Simulation summary

1. cubic SrF2 (Fm-3m), (311) surface, 10.6 Å film: HSE06@PBE electron affinity χ 1.3 eV
2. wurtzite CdTe (P6_3mc), (11-20) surface, 9.2 Å film: optB88-vdW valence band maximum below the vacuum level 5.6 eV; vs expt.: CdTe (F-43m): ionisation energy 5.7 eV
3. Mo1 O6 V3 (R3): GGA-PBEsol DOS within ~0.4 eV of E_F 0.475 states/eV per atom, spin polarization near the Fermi level 13.59 %, maximum atom-resolved spin moment 1.224 μ_B
4. In2 O7 Si2 (C2/m), (110) surface, 10.5 Å film: GGA-PBE valence band maximum below the vacuum level 7.2 eV
5. Co3 Fe2 Ni1 (Pmm2), (110) surface, 4.0 Å film: GGA-PBEsol vacuum work function 5.0 eV
6. GaAl2P2As (Imm2), (100) surface, 11.7 Å film: GGA-PBE (remark: doubtful: it includes the strain energy of another functional's geometry) surface energy per unit area 0.8 J m-2
7. ordered Hf0.25Zr0.25Ti0.5N (Pmm2), neutral point defect v(Hf), 32-atom cell: GGA-PBE DOS within ~0.4 eV of E_F 0.313 states/eV per atom
8. Hf1 N3 Zr2 (I4/mmm), (001) surface, 13.7 Å film: rev-vdW-DF2 surface energy per unit area 1.9 J m-2
9. Co4 Si1 V1 (Pmc2_1): PET-OMat-S (machine-learned potential) formation energy -0.3 eV/atom
10. Cd1 K1 Sb1 (P4/nmm), (100) surface, 19.2 Å film: GGA-PBEsol surface energy per unit area 0.4 J m-2
11. C1 Nb1 Ta1 (P3m1): GGA-PBE cell parameter a 3.128 angstrom, unit-cell parameter c 4.974 angstrom, calculated density 11.26 g/cm^3, average nearest-neighbor distance 2.195 angstrom, minimum interatomic distance 2.191 angstrom
12. ZrGa3 (C2/m), neutral H interstitial, 32-atom cell, Zr-rich: LDA (remark: doubtful: it includes the strain energy of another functional's geometry) formation enthalpy 0.1 eV